DFT results

Crystal & System & Theory & Remark & log10 of the reactive sticking probability at 300 °C, assuming no blocking by the layer \\
\hline
reaction Ir(EtCp)(CO)2* → Ir(cyclo[C(CHCH3)CHCHCHCH])(CO)2* + H* on Ir(111) precovered with 7.4 O per nm² & A = 1.61 nm² & harmonic transition-state theory on RPBE//rev-vdW-DF2 & may be too fast, as any rise to the separated fragments isn't counted & -23.1 \\
the reaction CH3OH* → CH3* + OH* on Mo(110) precovered with 7.1 CO per nm² & 1.12 nm² cell & harmonic transition-state theory on r2SCAN+rVV10//rev-vdW-DF2 & the same calculation in rev-vdW-DF2 missed its lab check on clean surfaces' barriers; a lower path, on which other bonds change too, may exist; any barrier to entering the layer is left out & -2.0 \\
the reaction RuO4* → RuO3* + O* on Ru(10-15) precovered with 8.9 CO per nm² & 1.35 nm² cell & harmonic transition-state theory on r2SCAN+rVV10//rev-vdW-DF2 & the same calculation in rev-vdW-DF2 missed its lab check on clean surfaces' barriers; the barrier may be too high, as the path starts above the reactants' lowest state; the layer rearranges into a higher form than its reference, and a lower one may exist; the search may have missed a lower arrangement of the layer; the saddle is mainly another motion than the bond's breaking; may be too fast, as any rise to the separated fragments isn't counted & 0.0 \\
dissociation of adsorbed HCOOH into adsorbed COOH and H on Rh(211) at an EtCp precoverage of 1.7 nm⁻² & A = 1.78 nm² & harmonic transition-state theory on r2SCAN+rVV10//rev-vdW-DF2 & the same calculation in rev-vdW-DF2 missed its lab check on clean surfaces' barriers; any barrier to entering the layer is left out; the slab's lower magnetic state isn't used & 0.0 \\